First-principles data

Calculations on C in an interstitial position next to a vacant Ni site in trinickel silicide (Pm-3m, #221) with RPBE (remark: not checked against measurements) yield a relative formation energy of C (most stable site = 0) under extreme Ni-rich conditions, at which a native defect forms at no energy cost of 1.19 eV, a relative formation energy of C (most stable site = 0) under extreme Si-rich conditions, at which a native defect forms at no energy cost of 0.65 eV and an E_f − E_f,min for C sites at mid-range chemical potentials of 0.92 eV. With r²SCAN, we obtain for interstitial C next to a vacancy of Al in HfAl (Cmcm) (in a hole beside the vacant site) (remark: not checked against measurements; a lower pair with a displaced host atom isn't counted) a relative formation energy of C (most stable site = 0) under extreme Hf-rich conditions, at which a native defect forms at no energy cost of 1.34 eV, a relative formation energy of C (most stable site = 0) under extreme Al-rich conditions, at which a native defect forms at no energy cost of 2.67 eV and an E_f − E_f,min for C sites at mid-range chemical potentials of 2.01 eV. Calculations on C in an interstitial position next to a vacant Al site in vanadium trialuminide (I4/mmm, #139) (vacancy on the 2b Al site, D022 structure) with RPBE (remark: not checked against measurements) yield a relative formation energy of C (most stable site = 0) under extreme Al-rich conditions, at which a native defect forms at no energy cost of 1.09 eV, a relative formation energy of C (most stable site = 0) under extreme V-rich conditions, at which a native defect forms at no energy cost of 0.39 eV and an E_f − E_f,min for C sites at mid-range chemical potentials of 0.74 eV.